According to PBEsol, the point defect Br_Se in CuIn₂AsSe₂ (space group I4̄m2) (1/10 substitution) has a ΔE_sub of 0.5 eV.